{"formula": "rhombohedral Mg3MoO6", "sg": "R3", "xc": "DFT (r2SCAN)", "dω_max/dP [cm-1/GPa]": 3.8, "mode Grüneisen parameter γ of the highest optical phonon": 0.72, "minimum of −∂ln ωi/∂ln V over modes with ωi ≥ 50 cm-1": 0.72, "elastic bulk modulus [GPa]": 150}